At the r²SCAN level, the sodium iron titanium sulfide NaFeTiS₃ (P2₁/m, No. 11) shows a cell volume per atom of 19.0 Å^3/atom.

At the r²SCAN level, the Sr-Rh-Pt-Sn compound Sr₂Rh₃PtSn₄ (P4̄m2, No. 115) shows a cell volume per atom of 22.5 Å^3/atom.